Computed values

r2SCAN+rVV10 gives a T-phase (P42/nmc) Hf<sub>0.5</sub>Zr<sub>0.5</sub>O<sub>2</sub> (001) film with 6 layers of metal ions and vacuum on both sides (orientation referred to a 3.6 Å × 3.6 Å × 5.2 Å cell, cation planes alternately Hf and Zr, peroxide formed by adding 2 O per 26 Å² to each face) (remark: not checked against measurements) a mean Bader charge of the cations in cation layer 1, counted inward from the surface and averaged over the two faces of 2.60 e, a mean Bader charge of the cations in cation layer 2, counted inward from the surface and averaged over the two faces of 2.67 e and a mean Bader charge of the cations in cation layer 3, counted inward from the surface and averaged over the two faces of 2.67 e.
r2SCAN + Landauer transport predicts that aluminum on the ruthenium sublattice at the asymmetric Σ75 boundary between (3 -4 0) and (2 -11 10) grains of CsCl-type RuAl misoriented by 52.2° (1.5 antisite defects per nm², lowest-energy structure found) (remark: this method missed its lab check on pure metals' clean boundaries) has an area-normalized resistance of 1.53 fΩ m², a mean electron reflection probability for incidence from the (3 -4 0) grain of 67.5 %, a mean electron reflection probability for incidence from the (2 -11 10) grain of 67.6 % and a conductance per area from the Landauer formula of 0.4412 ×10¹⁵ S/m².
harmonic transition-state theory on r2SCAN+rVV10//rev-vdW-DF2 predicts that the reaction Si(CH3)3(OC(CH3)(CHC(CH3)(O)))* → Si(CH3)2(OC(CH3)(CHC(CH3)(O)))* + CH3* on Ru(0001) (remark: the same calculation in rev-vdW-DF2 missed its lab check on barriers) has a base-10 logarithm of the forward reaction rate constant in s⁻¹ at 200 °C of 2.7, a base-10 logarithm of the forward reaction rate constant in s⁻¹ at 300 °C of 4.3, a base-10 logarithm of the forward reaction rate constant in s⁻¹ at 400 °C of 5.4, a base-10 logarithm of the per-site reverse rate constant in s⁻¹ at 300 °C and unit coverages of -2.7 and a log10 of the reactive sticking coefficient at 300 °C of 0.0.
DD-PBE0 on HSE06 geometries predicts that a magnesium vacancy in MgO (charge +2, spin 2, about D4h symmetry, nucleus: Mg with 6 O at 2.00 to 2.25 Å, 2.25 Å from the atom with the most spin, mean of 4 alike) (remark: HSE06, which gave the structure, may spread the hole too far; the isotropic part lacks core polarization) has an isotropic hyperfine constant a(²⁵Mg) of 1.36 MHz and a b(²⁵Mg) = (A∥ − a)/2 of -0.23 MHz.
transition-state theory on r2SCAN+rVV10 predicts that the reaction NH3(g) → NH2* + H* (dissociative adsorption; NH2 goes to the Ga atom and H to the N atom) at two bonded surface atoms (bare Ga and bare N) on Al<sub>0.25</sub>Ga<sub>0.75</sub>N(10-10) clean surface (1.29 nm² slab cell) (remark: this method missed its lab check on barriers; one random arrangement of the alloy; the adsorbed state is at another site) has a log10 of the rate constant in s⁻¹ from the adsorbed state at 700 °C of 7.8, a log10 of the rate constant in s⁻¹ from the adsorbed state at 900 °C of 8.7 and a log10 of the rate constant in s⁻¹ from the adsorbed state at 1100 °C of 9.4.
TASK gives substitutional Al on an In site near the amorphous HfO<sub>2</sub>/amorphous In<sub>2</sub>O<sub>3</sub> interface (depth in a-In<sub>2</sub>O<sub>3</sub> = 3.0 Å, relative to interface 1) (remark: one site in one model; shallow levels aren't counted) a most stable defect charge state with the Fermi energy at the amorphous In<sub>2</sub>O<sub>3</sub> valence-band edge of 2 e and a stable charge state at the CBM of amorphous In<sub>2</sub>O<sub>3</sub> of 0.00 e.
ωB97M-V//ωB97X-D3(BJ) predicts that gaseous Ru(O)H (name: hydridooxoruthenium) has a Ru 4d contribution to the orbital from which the electron is removed in vertical ionisation of 46 %, an O 2p contribution to the orbital from which the electron is removed in vertical ionisation of 24 %, a Ru 5s contribution to the orbital from which the electron is removed in vertical ionisation of 24 %, a fraction of the vertically ionized orbital outside the occupied free-atom shells of 4 % and an RMS radius of the orbital vacated by vertical ionization of 1.4 Å.
r²SCAN predicts that BN [F-43m, #216] ([110] tensile deformation with full transverse and shear relaxation) (remark: past the first instability in r2SCAN) has a volumetric strain at a tensile strain of 15% of 11.5 %, a volumetric strain at a tensile strain of 17.5% of 13.4 %, a volumetric strain at a tensile strain of 20% of 15.3 %, a volumetric strain at a tensile strain of 22.5% of 17.3 %, a volumetric strain at a tensile strain of 25% of 19.3 % and a volumetric strain at a tensile strain of 27.5% of 21.3 %.
PBEsol + non-self-consistent spin-orbit coupling on rescaled r2SCAN geometries gives a free-standing 0.63 nm diameter [110] nanowire of Ir [Fm-3m, #225] (6 atoms/cell, 300 K, I ∥ wire axis) (remark: not checked against measurements; the relaxation wasn't fully converged; functionals differ widely on its moments) a G<sub>ball</sub> of 6.76 G₀, a G<sub>ballistic</sub>/A of 1.68 ×10¹⁵ S/m², a ballistic G/A as a fraction of the bulk value of 0.865 and an electrical conductivity normalized to the bulk value for the same constant relaxation time of 0.428.
HSE gives an O atom (bonded to 3 Al at 1.76 to 1.93 Å; 5.7 Å into the amorphous Al2O3 from the interface) in a stack of Al2O3 on In-terminated InP(001) (remark: one small model of the interface) a q<sub>IAO</sub>(O) in the ground state of -0.88 e.
r²SCAN predicts that an O atom (bonded to 4 In; 3.93 Å from the defect) at interstitial H (charge +1; as a hydroxyl; nearest metals In at 2.5 Å, In at 2.6 Å, In at 2.8 Å, In at 2.9 Å and In at 2.9 Å) in amorphous ternary oxide containing indium and gallium in a mole ratio of 3 to 1 (remark: not checked against measurements; a learned potential made the glass; without the cell's charged background, about 0.2 eV higher per unit of positive charge; with the core hole its sign may differ) has an initial-state ΔBE(O 1s) vs. the O mean in the defect-free film of 0.28 eV and an initial-state chemical shift of the O 1s XPS binding energy from the same atom's defect-free value of 0.16 eV.
rev-vdW-DF2 predicts that HCHO(a) → HCO(a) + H(a) on the Mo(111) facet (remark: not checked against measurements) has a reaction energy with each species adsorbed separately of 0.05 eV.